{"compound": "BaSn5", "space_group": "P6/mmm", "system": "r2SCAN structure", "method": "LAK", "ballistic-limit conductance per cross-sectional area, current crossing the (0001) plane [×10¹⁵ S/m²]": 0.277, "ballistic-limit conductance per cross-sectional area, current crossing the (10-10) plane [×10¹⁵ S/m²]": 0.677, "ballistic-limit conductance per cross-sectional area, current crossing the (11-20) plane [×10¹⁵ S/m²]": 0.688, "ballistic-limit conductance per cross-sectional area, current crossing the (10-11) plane [×10¹⁵ S/m²]": 0.599}
{"compound": "Y2MgGe2", "space_group": "P4/mbm", "system": "r2SCAN structure", "method": "r2SCAN+SOC", "ballistic-limit conductance per cross-sectional area, current crossing the (001) plane [×10¹⁵ S/m²]": 0.260, "ballistic-limit conductance per cross-sectional area, current crossing the (100) plane [×10¹⁵ S/m²]": 0.172, "ballistic-limit conductance per cross-sectional area, current crossing the (110) plane [×10¹⁵ S/m²]": 0.163, "ballistic-limit conductance per cross-sectional area, current crossing the (101) plane [×10¹⁵ S/m²]": 0.250, "ballistic-limit conductance per cross-sectional area, current crossing the (111) plane [×10¹⁵ S/m²]": 0.240}
{"compound": "Rh2CaB2", "space_group": "Fddd", "system": "r²SCAN geometry, a < b < c setting", "method": "HSE06", "ballistic-limit conductance per cross-sectional area, current crossing the (111) plane [×10¹⁵ S/m²]": 0.163}
{"compound": "Al3Ru4B2", "space_group": "P4/mmm", "system": "r2SCAN-optimized geometry", "method": "HSE06", "ballistic-limit conductance per cross-sectional area, current crossing the (001) plane [×10¹⁵ S/m²]": 0.325, "ballistic-limit conductance per cross-sectional area, current crossing the (100) plane [×10¹⁵ S/m²]": 0.238, "ballistic-limit conductance per cross-sectional area, current crossing the (110) plane [×10¹⁵ S/m²]": 0.236, "ballistic-limit conductance per cross-sectional area, current crossing the (101) plane [×10¹⁵ S/m²]": 0.319, "ballistic-limit conductance per cross-sectional area, current crossing the (111) plane [×10¹⁵ S/m²]": 0.313}
{"compound": "L21 AlTiCu2", "system": "r2SCAN-optimized geometry", "method": "HSE06", "ballistic-limit conductance per cross-sectional area, current crossing the (001) plane [×10¹⁵ S/m²]": 0.602, "ballistic-limit conductance per cross-sectional area, current crossing the (110) plane [×10¹⁵ S/m²]": 0.643, "ballistic-limit conductance per cross-sectional area, current crossing the (111) plane [×10¹⁵ S/m²]": 0.688}
{"compound": "Ni9LaSi2", "space_group": "I41/amd", "system": "r2SCAN-optimized geometry", "method": "PBEsol", "ballistic-limit conductance per cross-sectional area, current crossing the (001) plane [×10¹⁵ S/m²]": 0.529, "ballistic-limit conductance per cross-sectional area, current crossing the (100) plane [×10¹⁵ S/m²]": 0.290, "ballistic-limit conductance per cross-sectional area, current crossing the (110) plane [×10¹⁵ S/m²]": 0.309, "ballistic-limit conductance per cross-sectional area, current crossing the (101) plane [×10¹⁵ S/m²]": 0.478, "ballistic-limit conductance per cross-sectional area, current crossing the (111) plane [×10¹⁵ S/m²]": 0.449}
{"compound": "AlAu", "space_group": "P21/m", "method": "r²SCAN", "remark": "not checked against measurements", "ballistic-limit conductance per cross-sectional area, current crossing the (001) plane [×10¹⁵ S/m²]": 0.644, "ballistic-limit conductance per cross-sectional area, current crossing the (100) plane [×10¹⁵ S/m²]": 0.410, "ballistic-limit conductance per cross-sectional area, current crossing the (010) plane [×10¹⁵ S/m²]": 0.483, "ballistic-limit conductance per cross-sectional area, current crossing the (110) plane [×10¹⁵ S/m²]": 0.495, "ballistic-limit conductance per cross-sectional area, current crossing the (101) plane [×10¹⁵ S/m²]": 0.562, "ballistic-limit conductance per cross-sectional area, current crossing the (011) plane [×10¹⁵ S/m²]": 0.552}
{"compound": "NbIr", "space_group": "Pmma", "method": "HSE06", "remark": "not checked against measurements; the lattice has imaginary phonons at 295 K in one or more functionals", "ballistic-limit conductance per cross-sectional area, current crossing the (001) plane [×10¹⁵ S/m²]": 0.773, "ballistic-limit conductance per cross-sectional area, current crossing the (100) plane [×10¹⁵ S/m²]": 0.661, "ballistic-limit conductance per cross-sectional area, current crossing the (010) plane [×10¹⁵ S/m²]": 0.941, "ballistic-limit conductance per cross-sectional area, current crossing the (110) plane [×10¹⁵ S/m²]": 0.950, "ballistic-limit conductance per cross-sectional area, current crossing the (101) plane [×10¹⁵ S/m²]": 0.782, "ballistic-limit conductance per cross-sectional area, current crossing the (011) plane [×10¹⁵ S/m²]": 0.972}
{"compound": "Rh2Ta", "space_group": "Pnma", "system": "r2SCAN-relaxed structure, b < a < c", "method": "PBEsol", "ballistic-limit conductance per cross-sectional area, current crossing the (001) plane [×10¹⁵ S/m²]": 0.376, "ballistic-limit conductance per cross-sectional area, current crossing the (100) plane [×10¹⁵ S/m²]": 0.278, "ballistic-limit conductance per cross-sectional area, current crossing the (010) plane [×10¹⁵ S/m²]": 0.316, "ballistic-limit conductance per cross-sectional area, current crossing the (110) plane [×10¹⁵ S/m²]": 0.297, "ballistic-limit conductance per cross-sectional area, current crossing the (101) plane [×10¹⁵ S/m²]": 0.307, "ballistic-limit conductance per cross-sectional area, current crossing the (011) plane [×10¹⁵ S/m²]": 0.322}
{"compound": "HfP2", "space_group": "Pnma", "system": "r2SCAN structure, axes b < a < c", "method": "r²SCAN", "ballistic-limit conductance per cross-sectional area, current crossing the (001) plane [×10¹⁵ S/m²]": 0.0785, "ballistic-limit conductance per cross-sectional area, current crossing the (100) plane [×10¹⁵ S/m²]": 0.156, "ballistic-limit conductance per cross-sectional area, current crossing the (010) plane [×10¹⁵ S/m²]": 0.121, "ballistic-limit conductance per cross-sectional area, current crossing the (110) plane [×10¹⁵ S/m²]": 0.134, "ballistic-limit conductance per cross-sectional area, current crossing the (101) plane [×10¹⁵ S/m²]": 0.138, "ballistic-limit conductance per cross-sectional area, current crossing the (011) plane [×10¹⁵ S/m²]": 0.118}
{"compound": "Ba2NiSi3", "space_group": "P-62m", "system": "r2SCAN structure", "method": "r²SCAN", "ballistic-limit conductance per cross-sectional area, current crossing the (0001) plane [×10¹⁵ S/m²]": 0.414, "ballistic-limit conductance per cross-sectional area, current crossing the (10-10) plane [×10¹⁵ S/m²]": 0.120, "ballistic-limit conductance per cross-sectional area, current crossing the (11-20) plane [×10¹⁵ S/m²]": 0.120, "ballistic-limit conductance per cross-sectional area, current crossing the (10-11) plane [×10¹⁵ S/m²]": 0.390}
{"compound": "Pt2Li", "space_group": "Fd-3m", "system": "r2SCAN-optimized geometry", "method": "PBEsol", "ballistic-limit conductance per cross-sectional area, current crossing the (001) plane [×10¹⁵ S/m²]": 0.596, "ballistic-limit conductance per cross-sectional area, current crossing the (110) plane [×10¹⁵ S/m²]": 0.592, "ballistic-limit conductance per cross-sectional area, current crossing the (111) plane [×10¹⁵ S/m²]": 0.547}
{"compound": "HfSn2", "space_group": "P6222", "system": "r2SCAN structure", "method": "PBEsol", "ballistic-limit conductance per cross-sectional area, current crossing the (0001) plane [×10¹⁵ S/m²]": 0.416, "ballistic-limit conductance per cross-sectional area, current crossing the (10-10) plane [×10¹⁵ S/m²]": 0.483, "ballistic-limit conductance per cross-sectional area, current crossing the (11-20) plane [×10¹⁵ S/m²]": 0.486, "ballistic-limit conductance per cross-sectional area, current crossing the (10-11) plane [×10¹⁵ S/m²]": 0.466}
{"compound": "Cu2ScSi2", "space_group": "I4/mmm", "method": "RPBE", "remark": "not checked against measurements", "ballistic-limit conductance per cross-sectional area, current crossing the (001) plane [×10¹⁵ S/m²]": 0.375, "ballistic-limit conductance per cross-sectional area, current crossing the (100) plane [×10¹⁵ S/m²]": 0.404, "ballistic-limit conductance per cross-sectional area, current crossing the (110) plane [×10¹⁵ S/m²]": 0.393, "ballistic-limit conductance per cross-sectional area, current crossing the (101) plane [×10¹⁵ S/m²]": 0.405, "ballistic-limit conductance per cross-sectional area, current crossing the (111) plane [×10¹⁵ S/m²]": 0.391, "⟨G/A⟩ in the ballistic limit, averaged over all plane normals [×10¹⁵ S/m²]": 0.397}
{"compound": "Ga3Ti2", "space_group": "P4/m", "system": "r2SCAN-optimized geometry", "method": "r²SCAN", "ballistic-limit conductance per cross-sectional area, current crossing the (001) plane [×10¹⁵ S/m²]": 0.394, "ballistic-limit conductance per cross-sectional area, current crossing the (100) plane [×10¹⁵ S/m²]": 0.507, "ballistic-limit conductance per cross-sectional area, current crossing the (110) plane [×10¹⁵ S/m²]": 0.508, "ballistic-limit conductance per cross-sectional area, current crossing the (101) plane [×10¹⁵ S/m²]": 0.454, "ballistic-limit conductance per cross-sectional area, current crossing the (111) plane [×10¹⁵ S/m²]": 0.469}
{"compound": "PtMgSr", "space_group": "Pnma", "system": "r2SCAN-relaxed structure, b < a < c", "method": "PBEsol", "ballistic-limit conductance per cross-sectional area, current crossing the (111) plane [×10¹⁵ S/m²]": 0.350}
{"compound": "TlLi3", "space_group": "Fm-3m", "system": "r2SCAN-optimized geometry", "method": "r2SCAN+SOC", "ballistic-limit conductance per cross-sectional area, current crossing the (001) plane [×10¹⁵ S/m²]": 0.666, "ballistic-limit conductance per cross-sectional area, current crossing the (110) plane [×10¹⁵ S/m²]": 0.673, "ballistic-limit conductance per cross-sectional area, current crossing the (111) plane [×10¹⁵ S/m²]": 0.691}
{"compound": "hcp lead", "space_group": "P63/mmc", "system": "r2SCAN-optimized geometry", "method": "r²SCAN", "ballistic-limit conductance per cross-sectional area, current crossing the (0001) plane [×10¹⁵ S/m²]": 0.902, "ballistic-limit conductance per cross-sectional area, current crossing the (10-10) plane [×10¹⁵ S/m²]": 0.830, "ballistic-limit conductance per cross-sectional area, current crossing the (11-20) plane [×10¹⁵ S/m²]": 0.803, "ballistic-limit conductance per cross-sectional area, current crossing the (10-11) plane [×10¹⁵ S/m²]": 0.883}
{"compound": "ScPdGa", "space_group": "Pnma", "system": "r2SCAN structure, axes b < a < c", "method": "PBEsol", "ballistic-limit conductance per cross-sectional area, current crossing the (001) plane [×10¹⁵ S/m²]": 0.410, "ballistic-limit conductance per cross-sectional area, current crossing the (100) plane [×10¹⁵ S/m²]": 0.670, "ballistic-limit conductance per cross-sectional area, current crossing the (010) plane [×10¹⁵ S/m²]": 0.544, "ballistic-limit conductance per cross-sectional area, current crossing the (110) plane [×10¹⁵ S/m²]": 0.633, "ballistic-limit conductance per cross-sectional area, current crossing the (101) plane [×10¹⁵ S/m²]": 0.618, "ballistic-limit conductance per cross-sectional area, current crossing the (011) plane [×10¹⁵ S/m²]": 0.516}
{"compound": "Sn3GaZr5", "space_group": "P63/mcm", "system": "r2SCAN-optimized geometry", "method": "r²SCAN", "ballistic-limit conductance per cross-sectional area, current crossing the (0001) plane [×10¹⁵ S/m²]": 0.472, "ballistic-limit conductance per cross-sectional area, current crossing the (10-10) plane [×10¹⁵ S/m²]": 0.240, "ballistic-limit conductance per cross-sectional area, current crossing the (11-20) plane [×10¹⁵ S/m²]": 0.242, "ballistic-limit conductance per cross-sectional area, current crossing the (10-11) plane [×10¹⁵ S/m²]": 0.413}
{"compound": "LiPd2Tl", "space_group": "I4/mmm", "system": "r2SCAN structure", "method": "HSE06", "ballistic-limit conductance per cross-sectional area, current crossing the (001) plane [×10¹⁵ S/m²]": 0.833, "ballistic-limit conductance per cross-sectional area, current crossing the (100) plane [×10¹⁵ S/m²]": 0.452, "ballistic-limit conductance per cross-sectional area, current crossing the (110) plane [×10¹⁵ S/m²]": 0.522, "ballistic-limit conductance per cross-sectional area, current crossing the (101) plane [×10¹⁵ S/m²]": 0.578, "ballistic-limit conductance per cross-sectional area, current crossing the (111) plane [×10¹⁵ S/m²]": 0.552}
{"compound": "Cr2Ti", "space_group": "Fd-3m", "method": "r²SCAN", "remark": "not checked against measurements", "ballistic-limit conductance per cross-sectional area, current crossing the (001) plane [×10¹⁵ S/m²]": 0.556, "ballistic-limit conductance per cross-sectional area, current crossing the (110) plane [×10¹⁵ S/m²]": 0.568, "ballistic-limit conductance per cross-sectional area, current crossing the (111) plane [×10¹⁵ S/m²]": 0.566, "⟨G/A⟩ in the ballistic limit, averaged over all plane normals [×10¹⁵ S/m²]": 0.568}
{"compound": "Nb3Si", "space_group": "I-4", "system": "r2SCAN-optimized geometry", "method": "r2SCAN+SOC", "ballistic-limit conductance per cross-sectional area, current crossing the (001) plane [×10¹⁵ S/m²]": 0.177, "ballistic-limit conductance per cross-sectional area, current crossing the (100) plane [×10¹⁵ S/m²]": 0.233, "ballistic-limit conductance per cross-sectional area, current crossing the (110) plane [×10¹⁵ S/m²]": 0.230, "ballistic-limit conductance per cross-sectional area, current crossing the (101) plane [×10¹⁵ S/m²]": 0.194, "ballistic-limit conductance per cross-sectional area, current crossing the (111) plane [×10¹⁵ S/m²]": 0.201}
{"compound": "OsHfP", "space_group": "P-62m", "system": "r2SCAN-optimized geometry", "method": "PBEsol", "ballistic-limit conductance per cross-sectional area, current crossing the (0001) plane [×10¹⁵ S/m²]": 0.741, "ballistic-limit conductance per cross-sectional area, current crossing the (10-10) plane [×10¹⁵ S/m²]": 0.293, "ballistic-limit conductance per cross-sectional area, current crossing the (11-20) plane [×10¹⁵ S/m²]": 0.290, "ballistic-limit conductance per cross-sectional area, current crossing the (10-11) plane [×10¹⁵ S/m²]": 0.634}
{"compound": "Ni2NbAl", "space_group": "Fm-3m", "system": "r2SCAN structure", "method": "HSE06", "remark": "the lattice has imaginary phonons at 295 K in one or more functionals", "ballistic-limit conductance per cross-sectional area, current crossing the (001) plane [×10¹⁵ S/m²]": 0.516, "ballistic-limit conductance per cross-sectional area, current crossing the (110) plane [×10¹⁵ S/m²]": 0.546, "ballistic-limit conductance per cross-sectional area, current crossing the (111) plane [×10¹⁵ S/m²]": 0.569}
{"compound": "PtTiSi", "space_group": "Pnma", "system": "r2SCAN-relaxed structure, b < a < c", "method": "HSE06", "ballistic-limit conductance per cross-sectional area, current crossing the (001) plane [×10¹⁵ S/m²]": 0.0557, "ballistic-limit conductance per cross-sectional area, current crossing the (100) plane [×10¹⁵ S/m²]": 0.0428, "ballistic-limit conductance per cross-sectional area, current crossing the (010) plane [×10¹⁵ S/m²]": 0.0643, "ballistic-limit conductance per cross-sectional area, current crossing the (110) plane [×10¹⁵ S/m²]": 0.0598, "ballistic-limit conductance per cross-sectional area, current crossing the (101) plane [×10¹⁵ S/m²]": 0.0467, "ballistic-limit conductance per cross-sectional area, current crossing the (011) plane [×10¹⁵ S/m²]": 0.0628}
{"compound": "LiMo6S8", "space_group": "R-3", "system": "r2SCAN structure", "method": "PBEsol", "ballistic-limit conductance per cross-sectional area, current crossing the (0001) plane [×10¹⁵ S/m²]": 0.255, "ballistic-limit conductance per cross-sectional area, current crossing the (10-10) plane [×10¹⁵ S/m²]": 0.214, "ballistic-limit conductance per cross-sectional area, current crossing the (11-20) plane [×10¹⁵ S/m²]": 0.212, "ballistic-limit conductance per cross-sectional area, current crossing the (10-11) plane [×10¹⁵ S/m²]": 0.224}
{"compound": "In2Sr", "space_group": "P63/mmc", "system": "r2SCAN-optimized geometry", "method": "r2SCAN+SOC", "ballistic-limit conductance per cross-sectional area, current crossing the (0001) plane [×10¹⁵ S/m²]": 0.0437, "ballistic-limit conductance per cross-sectional area, current crossing the (10-10) plane [×10¹⁵ S/m²]": 0.0763, "ballistic-limit conductance per cross-sectional area, current crossing the (11-20) plane [×10¹⁵ S/m²]": 0.0769, "ballistic-limit conductance per cross-sectional area, current crossing the (10-11) plane [×10¹⁵ S/m²]": 0.0708}
{"compound": "scandium digermanide (ScGe2)", "space_group": "Cmcm", "system": "DFT-r2SCAN optimised structure, c_0 < a_0 < b_0", "method": "LAK", "ballistic-limit conductance per cross-sectional area, current crossing the (001) plane [×10¹⁵ S/m²]": 0.698, "ballistic-limit conductance per cross-sectional area, current crossing the (100) plane [×10¹⁵ S/m²]": 0.595, "ballistic-limit conductance per cross-sectional area, current crossing the (010) plane [×10¹⁵ S/m²]": 0.441, "ballistic-limit conductance per cross-sectional area, current crossing the (110) plane [×10¹⁵ S/m²]": 0.589, "ballistic-limit conductance per cross-sectional area, current crossing the (101) plane [×10¹⁵ S/m²]": 0.626, "ballistic-limit conductance per cross-sectional area, current crossing the (011) plane [×10¹⁵ S/m²]": 0.694}
{"compound": "Ni2SrGe2", "space_group": "I4/mmm", "system": "r2SCAN-optimized geometry", "method": "r²SCAN", "ballistic-limit conductance per cross-sectional area, current crossing the (001) plane [×10¹⁵ S/m²]": 0.515, "ballistic-limit conductance per cross-sectional area, current crossing the (100) plane [×10¹⁵ S/m²]": 0.774, "ballistic-limit conductance per cross-sectional area, current crossing the (110) plane [×10¹⁵ S/m²]": 0.740, "ballistic-limit conductance per cross-sectional area, current crossing the (101) plane [×10¹⁵ S/m²]": 0.773, "ballistic-limit conductance per cross-sectional area, current crossing the (111) plane [×10¹⁵ S/m²]": 0.744}
{"compound": "pentaniobium trisilicide (Nb5Si3)", "space_group": "I4/mcm", "system": "r2SCAN-optimized geometry", "method": "r2SCAN+SOC", "ballistic-limit conductance per cross-sectional area, current crossing the (001) plane [×10¹⁵ S/m²]": 0.420, "ballistic-limit conductance per cross-sectional area, current crossing the (100) plane [×10¹⁵ S/m²]": 0.402, "ballistic-limit conductance per cross-sectional area, current crossing the (110) plane [×10¹⁵ S/m²]": 0.408, "ballistic-limit conductance per cross-sectional area, current crossing the (101) plane [×10¹⁵ S/m²]": 0.411, "ballistic-limit conductance per cross-sectional area, current crossing the (111) plane [×10¹⁵ S/m²]": 0.412}
{"compound": "Bi4Ba3Li4", "space_group": "Immm", "system": "r²SCAN geometry, a < b < c setting", "method": "HSE06", "remark": "without dispersion, so weakly bound layers or chains may lie too far apart; its Fermi surface is small, so slight doping could change this greatly", "ballistic-limit conductance per cross-sectional area, current crossing the (111) plane [×10¹⁵ S/m²]": 0.0455}